Calculated properties

Calculations on a-Al₂O₃/a-InGaZnO₄ interface with a nearby oxygen vacancy (3.9 Å into the amorphous InGaZnO4 from interface 2, at a site bonded to 3 Ga + 1 Zn) with HISS (remark: one site in one model; shallow levels aren't counted; a lower structure may be missing) yield a lowest-formation-energy charge state across the whole amorphous InGaZnO₄ band gap of 2 e.
Calculations on extra H atom at an interstitial site near the amorphous HfO₂/amorphous InGaZnO₄ interface (5.6 Å into the amorphous HfO2 from interface 2, bonded to 1 O at charge +1, bonded to 2 Hf at charge -1) with TASK (remark: one site in one model; shallow levels aren't counted) yield a lowest-formation-energy charge state across the whole amorphous InGaZnO₄ band gap of 1 e.
With HSE06, we obtain for a-SiO₂/a-InGaZnO₄ interface with a nearby oxygen vacancy (6.3 Å into the amorphous InGaZnO4 from interface 2, at a site bonded to 2 In + 2 Zn) (remark: one site in one model; shallow levels aren't counted; a lower structure may be missing) a lowest-formation-energy charge state across the whole amorphous InGaZnO₄ band gap of 2 e.